Within WC, Ge substituting for Sn in CaYSn2 (P4/mmm) (1 in 16) is found to have a N(E) within ~0.4 eV of E_F of 0.599 states/eV per atom.
Within PBEsol, the point defect Znᵢ⁰ in monoclinic LaAg₄Zn₈ (C2/m) (26 atoms per supercell) is found to have a N(E) within ~0.4 eV of E_F of 0.364 states/eV per atom.
A neutral Sr-on-La antisite in SrLaTi2O6 (Pmn21) (40-atom cell) was studied in r2SCAN, where its N(E) within ~0.4 eV of E_F equals 0.248 states/eV per atom.
Within HSE06, the (001) surface of NbMn4P2 (P42/mnm) (9.0 Å film) is found to have a N(E) within ~0.4 eV of E_F of 0.520 states/eV per atom.
Within HSE06, the point defect C_B in tetragonal Sc₂TiRh₅B₂ (P4/mbm) (substituted fraction x = 1/8) is found to have a N(E) within ~0.4 eV of E_F of 0.206 states/eV per atom.
The point defect In_Ti (site 1 of 2) in D024 TiPt₃ (P6₃/mmc) (substituted fraction x = 1/8) was studied in r2SCAN (remark: doubtful: the average over energy may be far from the value at the Fermi level itself, and can even change the other way), where its N(E) within ~0.4 eV of E_F equals 0.468 states/eV per atom.
Within PBEsol, a neutral Ge vacancy (next to 3 Si and 1 Sn) in SnSi2Ge3 (P21) (24-atom cell) is found to have a N(E) within ~0.4 eV of E_F of 0.258 states/eV per atom.
Within LDA, the point defect F_S in hexagonal Hf₂S (P6₃/mmc) (substituted fraction x = 1/8) is found to have a N(E) within ~0.4 eV of E_F of 0.568 states/eV per atom.
A neutral Ge vacancy in YMn2Ge2 (I4/mmm) (25-atom cell) was studied in HSE06, where its N(E) within ~0.4 eV of E_F equals 0.302 states/eV per atom, its spin polarization ratio near the Fermi energy equals -21.24 %, its total magnetization of the cell equals 41.08 Bohr magnetons and its largest atomic spin magnetic moment equals 4.208 Bohr magnetons.
Within HSE06, Ag2Nb3Se6Te (Amm2) is found to have a N(E) within ~0.4 eV of E_F of 0.328 states/eV per atom.
Within r2SCAN, cubic ordered Ba₀.₅Sr₀.₅Mg₂ (F4̄3m) is found to have a N(E) within ~0.4 eV of E_F of 0.779 states/eV per atom.
Within revTPSS, orthorhombic SnTe (Fmmm) is found to have a N(E) within ~0.4 eV of E_F of 0.260 states/eV per atom.
The point defect Zr_W (site 1 of 3) in hexagonal Nb₂W₅C₂N₅ (P6̄m2) (6.67% Zr doping) was studied in PBEsol, where its N(E) within ~0.4 eV of E_F equals 0.288 states/eV per atom.
orthorhombic Ti₅Te (Cmmm) was studied in r2SCAN, where its N(E) within ~0.4 eV of E_F equals 1.146 states/eV per atom.
The point defect Na_Zr (12-fold site) in tetragonal Zr₅Te₄ (I4/m) (substituted fraction x = 1/15) was studied in PBEsol, where its N(E) within ~0.4 eV of E_F equals 0.629 states/eV per atom.
MoFe3Ir12 (P4/mmm) was studied in AM05 (remark: not the ground state), where its N(E) within ~0.4 eV of E_F equals 1.085 states/eV per atom, its spin polarization ratio near the Fermi energy equals 11.10 % and its largest atomic spin magnetic moment equals 2.628 Bohr magnetons.
Within PBEsol, the point defect Ag_Ru in tetragonal Ta₃Ru (P4/mmm) (substituted fraction x = 1/8) is found to have a N(E) within ~0.4 eV of E_F of 0.617 states/eV per atom.
The point defect Nb_Pb in orthorhombic PbO₂ (Pnma) (25% Nb doping) was studied in BEEF-vdW, where its N(E) within ~0.4 eV of E_F equals 0.158 states/eV per atom.
The point defect Fe_Ru in tetragonal La₂RuNi₃Si₄ (P4̄m2) (substituted fraction x = 1/4) was studied in HSE06, where its N(E) within ~0.4 eV of E_F equals 0.336 states/eV per atom.
hexagonal Cr₄AuGaC₂ (P6̄m2) was studied in GAM, where its N(E) within ~0.4 eV of E_F equals 1.011 states/eV per atom.
hexagonal Ag₂Al (P6̄2m) was studied in PBEsol, where its N(E) within ~0.4 eV of E_F equals 0.262 states/eV per atom.
The point defect V_S⁰ (site 2 of 2) in rhombohedral Mn₂CrGeS₆ (R3) (30 atoms per supercell) was studied in MS-B86bl, where its N(E) within ~0.4 eV of E_F equals 0.451 states/eV per atom, its spin polarization ratio near the Fermi energy equals -14.53 %, its total magnetization of the cell equals 28.68 Bohr magnetons and its largest atomic spin magnetic moment equals 3.785 Bohr magnetons.
Nb14ZnSn (P4/mmm) was studied in N12, where its N(E) within ~0.4 eV of E_F equals 1.101 states/eV per atom.
A neutral Sr vacancy in Sr3AuIn3Ge2 (P31m) (27-atom cell) was studied in LDA, where its N(E) within ~0.4 eV of E_F equals 0.399 states/eV per atom.
2H-NbS₂ was studied in HSE06, where its N(E) within ~0.4 eV of E_F equals 0.609 states/eV per atom.
Within rVV10, Hg substituting for Al (site 1 of 3) in WAl5 (P6322) (1 in 30) is found to have a N(E) within ~0.4 eV of E_F of 0.216 states/eV per atom.
The point defect V_N⁰ (site 3 of 4) in tetragonal HfTi₅N₆ (P4/mmm) (48 atoms per supercell) was studied in SOGGA, where its N(E) within ~0.4 eV of E_F equals 0.426 states/eV per atom.
CoPt4Ni3Si8 (Pm) was studied in optB88-vdW, where its N(E) within ~0.4 eV of E_F equals 0.263 states/eV per atom.
Nb2MoWO10 (P-4m2) was studied in r2SCAN, where its N(E) within ~0.4 eV of E_F equals 0.297 states/eV per atom and its NbMoO₅–NbWO₅ mixing energy (P4/nmm endmembers as reference) equals -2.546 meV atom⁻¹.
Within EV93, a neutral B interstitial in YPd2Sb (P63/mmc) (32-atom cell) is found to have a N(E) within ~0.4 eV of E_F of 0.510 states/eV per atom.
The point defect Ga_Ca⁰ in orthorhombic CaCoGa₄ (Pmma) (24 atoms per supercell) was studied in SG4, where its N(E) within ~0.4 eV of E_F equals 0.389 states/eV per atom.
Within mBEEF, tetragonal Nb₄Si₃ (I4/mmm) is found to have a N(E) within ~0.4 eV of E_F of 0.514 states/eV per atom.